r2SCAN with spin–orbit coupling gives Sr3B6O11(OH)2 (space group P-1) a VB spin splitting of 0.00 meV, a VB spin-splitting coefficient α of 0.00 eV Å, a conduction-electron spin splitting of 0.00 meV and a conduction band spin splitting parameter αc of 0.00 eV Å.
DFT-HSE06 predicts that PbCuCmSe₃ (space group Cmcm) has a computed electronic band gap of 2.05 eV.